Calculated properties

Cu2GeTe3 (010) on top of BaAgP (10-12) by r²SCAN+rVV10 -> shortest film–substrate distance 2.25 Å, interface dipole 1.67 eV